First-principles data

compound; space group; case; theory; result
germanium monosulfide; P63/mmc; -; optB88-vdW; density of states within about 0.4 eV of the Fermi energy 0.103 states/eV per atom
Al2SbAs; P-4m2; -; LDA; lowest zone-center optical phonon frequency (negative if imaginary) 48.57 cm^-1
PbCdSTe; P4/mmm; P = 0.5 GPa; GGA-PBEsol; density of states within about 0.2 eV of the Fermi energy 0.146 states/eV per atom
Cu2In2SeS3; C2; -; r²SCAN+D3(BJ)-ATM; conduction-band effective mass 0.07 m_0
In2GaBAs4; I-4; (100) in-plane biaxial strain of +2%; mBJ; harmonic average of the effective mass of holes over crystal directions 0.153 m_0
BaPbTi2O6; P4/mmm; -1.5% biaxial strain in the (001) plane; LAK; calculated bandgap energy 2.39 eV
InY2AlN4; P-4m2; +1% [100] uniaxial strain; GGA-PBE; "length of lattice vector c 8.655 Å; density ρ 5.123 g/cm3; mean nearest-neighbour (NN) spacing 2.137 Å; shortest center-to-vertex distance in the Al coordination polyhedron 1.958 Å; longest Al bond length in the first coordination shell 1.975 Å; mean transverse normal strain -0.498 %"
W3MoO12; I4mm; under uniaxial strain of +1.6% in the [001] direction, other dimensions fixed; MS2; conduction-band effective mass 0.24 m_0